First-principles data

Within DFT-PBEsol, a sheet of ZrSnS4 is found to have a conduction band minimum below the vacuum level of 6.30 eV.
O4 Sc1 Ta1 (P-4m2) (P = 4 GPa) was studied in GW (G0W0@PBE), where its calculated E_g (direct) equals 4.303 eV.
Within DFT (LDA), Bi4 S1 Se1 (P3m1) (remark: doubtful: it includes the strain energy of another functional's geometry) is found to have a formation energy of -0.16 eV/atom.
Within DFT (r2SCAN), La1 O7 Si2 Y1 (C2) is found to have a m_e* of 0.58 m0.